With PBE, we obtain for L12 NbRh3 a lowest optical phonon at the zone centre (negative if imaginary) of 142.5 cm⁻¹. Calculations on InGaAlP3 (space group P3m1, #156) (-2.25% uniaxial strain parallel to [1-100]) with PET-OMAD-S (machine-learned potential) yield a lowest optical phonon at the zone centre (negative if imaginary) of 52.29 cm⁻¹. Calculations on FeV2NbO8 (space group C2/m) with PET-OMat-S (machine-learned potential) (remark: not the ground state) yield a lowest optical phonon at the zone centre (negative if imaginary) of -125.7 cm⁻¹. Calculations on CrTaN2 (space group R-3m, #166) with MACE-MPA-0 (machine-learned potential) yield a lowest optical phonon at the zone centre (negative if imaginary) of 31.96 cm⁻¹. With r2SCAN, we obtain for LiGaMo2O8 (space group P-1) (-3.6% biaxial strain in the (010) plane, other dimensions held) a lowest optical phonon at the zone centre (negative if imaginary) of 75.67 cm⁻¹, a mean electronic relative permittivity of 3.769 and a long-wavelength refractive index (mean over directions) of 1.942. With RPBE, we obtain for rutile IrO2 a lowest optical phonon at the zone centre (negative if imaginary) of 169.6 cm⁻¹. With PET-OMAD-S (machine-learned potential), we obtain for Cs2ClBr (space group P4/mmm) (+3.6% biaxial strain in the (001) plane) a lowest optical phonon at the zone centre (negative if imaginary) of 27.39 cm⁻¹. Calculations on Ti2PdZn (space group P4/mmm, #123) ((001) plane strained biaxially by -1%) with PBEsol yield a lowest optical phonon at the zone centre (negative if imaginary) of 114.0 cm⁻¹. With PW91, we obtain for Cd2AsCl (space group P3m1, #156) a lowest optical phonon at the zone centre (negative if imaginary) of 28.24 cm⁻¹. With SevenNet-0 (machine-learned potential), we obtain for Ba2HfPbO6 (space group P4/mmm, #123) a lowest optical phonon at the zone centre (negative if imaginary) of -47.26 cm⁻¹. Calculations on Pd2NiSi6 (space group Immm, #71) with MACE-MPA-0 (machine-learned potential) yield a lowest optical phonon at the zone centre (negative if imaginary) of 52.09 cm⁻¹. With MACE-MPA-0 (machine-learned potential), we obtain for InGaPSb (space group Pmm2, #25) a lowest optical phonon at the zone centre (negative if imaginary) of 62.41 cm⁻¹. Calculations on Hg2SnS3 (space group P-3m1, #164) (in the Cd2SnS3 lattice) with PBEsol yield a lowest optical phonon at the zone centre (negative if imaginary) of 39.45 cm⁻¹. With MACE-MPA-0 (machine-learned potential), we obtain for alpha-Mg (at p = 4 GPa) a lowest optical phonon at the zone centre (negative if imaginary) of 133.3 cm⁻¹. With PET-OMAD-S (machine-learned potential), we obtain for InGa2As2Bi (space group P3m1, #156) a lowest optical phonon at the zone centre (negative if imaginary) of 32.45 cm⁻¹. Calculations on Ga2NP (space group P-4m2, #115) (-3.6% uniaxial strain parallel to [100]) with PBE yield a lowest optical phonon at the zone centre (negative if imaginary) of 124.8 cm⁻¹. Calculations on ZrTi2N3 (space group P-3m1, #164) (at p = 7.5 GPa) with LDA yield a lowest optical phonon at the zone centre (negative if imaginary) of 185.9 cm⁻¹. Calculations on LuIn2Ga (space group P4/mmm, #123) with PBEsol yield a lowest optical phonon at the zone centre (negative if imaginary) of 88.32 cm⁻¹. With PBEsol, we obtain for AuCdSn2 (space group P-3m1) a lowest optical phonon at the zone centre (negative if imaginary) of 57.63 cm⁻¹. With PET-MAD-S 1.6 (machine-learned potential), we obtain for KYPt2P2 (space group Pmm2, #25) a lowest optical phonon at the zone centre (negative if imaginary) of 63.02 cm⁻¹. Calculations on YCd2InO5 (space group P6_3/mmc, #194) with PBEsol yield a lowest optical phonon at the zone centre (negative if imaginary) of 19.88 cm⁻¹. Calculations on Ta3V3C2N (space group P3, #143) with SevenNet-l3i5 (machine-learned potential) yield a lowest optical phonon at the zone centre (negative if imaginary) of 105.2 cm⁻¹. With PBEsol, we obtain for rhombohedral GeTe (at p = 1.5 GPa) a lowest optical phonon at the zone centre (negative if imaginary) of 74.48 cm⁻¹. With rVV10, we obtain for 1T-ZrTe2 a lowest optical phonon at the zone centre (negative if imaginary) of 96.63 cm⁻¹. With CHGNet 0.3.0+D3(BJ) (machine-learned potential), we obtain for C (space group Fd-3m, #227) ((001) plane strained biaxially by +1.5%) a lowest optical phonon at the zone centre (negative if imaginary) of 1001 cm⁻¹. With Tersoff (force field), we obtain for SiGe (space group R-3m) (+2% biaxial strain in the (10-10) plane) a lowest optical phonon at the zone centre (negative if imaginary) of 142.9 cm⁻¹. Calculations on HgCdSTe (space group P3m1, #156) with MACE-MPA-0 (machine-learned potential) yield a lowest optical phonon at the zone centre (negative if imaginary) of 26.73 cm⁻¹. Calculations on Mg2ZnO3 (space group I4/mmm, #139) (+0.8% uniaxial strain parallel to [100]) with rigid-ion Morse (force field) yield a lowest optical phonon at the zone centre (negative if imaginary) of 165.3 cm⁻¹. Calculations on La2TiAl3O9 (space group Cmmm, #65) with MACE-MPA-0 (machine-learned potential) yield a lowest optical phonon at the zone centre (negative if imaginary) of -227.0 cm⁻¹. Calculations on a freestanding sheet of CdBr2 with r2SCAN yield a lowest optical phonon at the zone centre (negative if imaginary) of 75.24 cm⁻¹. With LDA, we obtain for CdTe (sheared by +3% between the [110] and [001] axes) a lowest optical phonon at the zone centre (negative if imaginary) of 150.4 cm⁻¹. With PET-OMAD-S (machine-learned potential), we obtain for Mg2STe (space group P3m1) (+2.4% biaxial strain in the (11-20) plane) a lowest optical phonon at the zone centre (negative if imaginary) of 54.56 cm⁻¹.